Simulation summary

SrC2 (P-1, #2) by WC -> calculated minimum direct energy gap 2.263 eV
SnSi5C2 (Pmm2), +1.8% shear strain between [010] and [100] by DFT (r2SCAN) -> mean nearest-neighbour distance 2.034 Å, d_min(C–first shell) 1.612 Å, d_max from C to its first coordination shell 1.612 Å
Rh8CuNi (P4/mmm), at 8 GPa by DFT (r2SCAN) -> atomic volume 12.9 Å³ per atom
C9H8BrNS (P-1, #2) by rVV10 -> G_VRH 2.81 GPa, Hill-averaged Young's modulus 7.58 GPa, isotropic Poisson ratio (VRH) 0.348